DFT results

[Cd(C₂H₈N₂)(H₂O)₄]²⁺(aq), octahedral, singlet, ligand bound by 2 amine N; ligand, in any protonation state: ethylenediamine by B3LYP-D4/C-PCM with 12 explicit outer waters -> average bond distance between Cd and the amine N of the ligand 2.342 Å, average Cd–O distance to the coordinated water molecules 2.389 Å, number of solute–H···OH₂ hydrogen bonds to the outer waters 10, total number of HBs accepted from the outer solvating waters 4